* H:Si0.5Ge0.5(100)-(2×1) with both atoms of every dimer singly H-terminated, Cl atom (bonded to Ta; Cl-Ta 2.34 Å; one of 4 alike) of intact adsorbed TaCl5, surface coverage 0.82 nm⁻²: HSE06 ΔSCF on r2SCAN+rVV10 geometries (remark: its lab check passed, but had no case like this; one random arrangement of the alloy) binding energy Eb of the chlorine 2p3/2 level with respect to the vacuum level of the surface without adsorbates (calibrated to one measured line) 203.66 eV
* clean bixbyite Y2O3(111) surface, Cl atom (bonded to 3 Y of the surface) of reacted HfCl4 (split into Cl3Hf (on O and Y) and Cl (on Y)), surface coverage 0.52 nm⁻²: r2SCAN ΔSCF on r2SCAN+rVV10 geometries (remark: its lab check passed, but had no case like this; other products may be lower) binding energy Eb of the chlorine 2p3/2 level with respect to the vacuum level of the surface without adsorbates (calibrated to one measured line) 203.11 eV
* bare (001) surface of monoclinic HfO2, Cl atom (bonded to Hf) of intact adsorbed HfCl4, surface coverage 0.95 nm⁻²: HSE06 ΔSCF on r2SCAN+rVV10 geometries (remark: its lab check passed, but had no case like this; the surface is metastable, as it has a lower form; partly dissociated, with a bond stretched by over 18%; a bond of the surface opens) binding energy Eb of the chlorine 2p3/2 level with respect to the vacuum level of the surface without adsorbates (calibrated to one measured line) 203.76 eV
* bare β-Si3N4(0001), Cl atom (in Cl4Si2; bonded to Si, and to Si of the surface; Cl-Si 2.22 Å, Cl-surface Si 2.33 Å) of reacted Si2Cl6 (split into Cl4Si2 (on N and Si) and 2 × Cl (on Si)), coverage 0.67 per nm²: r2SCAN ΔSCF on r2SCAN+rVV10 geometries (remark: its lab check passed, but had no case like this; the surface is metastable, as it has a lower form; other products may be lower) binding energy Eb of the chlorine 2p3/2 level with respect to the vacuum level of the surface without adsorbates (calibrated to one measured line) 206.05 eV
* hydroxylated α-Al2O3(0001), with 15.3 bridging OH per nm², Cl atom (in Cl5Mo; bonded to Mo; accepting an H bond from O; one of 5 alike) of reacted MoCl5 (turned into Cl5HMoO (with OH from the slab, with no bond to the surface)), coverage 0.73 per nm²: PBEsol ΔSCF on r2SCAN+rVV10 geometries (remark: its lab check passed, but had no case like this; other products may be lower) binding energy Eb of the chlorine 2p3/2 level with respect to the vacuum level of the surface without adsorbates (calibrated to one measured line) 202.57 eV
* α-cristobalite SiO2(101) slab with single (Q3) silanols at a coverage of 4.9 nm⁻², Cl atom (in CH3AlClO3; bonded to Al; accepting an H bond from O) of the adsorbed product of the step O-AlMeCl* + O3 → O-AlCl(CH2-OOOH)* (earlier: AlMe2Cl monomer binds at O-H and loses Me as CH4), surface coverage 0.61 nm⁻²: r2SCAN ΔSCF on r2SCAN+rVV10 geometries (remark: its lab check passed, but had no case like this; the product may have lower forms) binding energy Eb of the chlorine 2p3/2 level with respect to the vacuum level of the surface without adsorbates (calibrated to one measured line) 204.92 eV
* p(2×1)-O/Mo(110) (0.5 ML, threefold hollow), Cl atom (bonded to W, and to 3 Mo of the surface) of intact adsorbed WCl5, surface coverage 0.89 nm⁻²: PBEsol ΔSCF on r2SCAN+rVV10 geometries (remark: its lab check passed, but had no case like this; partly dissociated, with a bond stretched by over 18%; at best metastable, as a reacted form is lower) binding energy of the Cl 2p3/2 photoemission line (zero at the Fermi level, calibrated using one measured line) 199.24 eV
* interface model of orthorhombic Hf0.5Zr0.5O2(100) on a-SiO2, added Cl atom (bonded to 1 Zr at 2.42 Å and 2 Hf at 2.52 to 2.82 Å; 0.6 Å into the orthorhombic Hf0.5Zr0.5O2 from the interface) at an O vacancy with added Cl (charge 0; spin moment 1 μB; 0.6 Å into the orthorhombic Hf0.5Zr0.5O2 from the interface) in a stack: r2SCAN ΔSCF on HSE06 geometries (remark: atoms' shifts narrowly missed their lab check; one small model of the interface; the alloy is an ordered stand-in; the mean of any spin-split line) core-level Cl 2p3/2 binding energy (from the valence band maximum of orthorhombic Hf0.5Zr0.5O2, calibrated to one measured line) 196.89 eV
* a-InGaZnO4 with OH coverage of 6.9 nm⁻², Cl atom (in Cl2HHfO; bonded to Hf; accepting an H bond from O; one of 2 alike) of the adsorbed product of the step O-HfCl3* + H2O → O-HfCl2(OH)* + HCl (earlier: HfCl4 binds at O-H and loses Cl as HCl), surface coverage 0.86 nm⁻²: HSE06 ΔSCF on r2SCAN+rVV10 geometries (remark: its lab check passed, but had no case like this; one small patch, and a learned potential made the glass; the surface is metastable, as it has a lower form; the product may have lower forms) binding energy Eb of the chlorine 2p3/2 level with respect to the vacuum level of the surface without adsorbates (calibrated to one measured line) 202.57 eV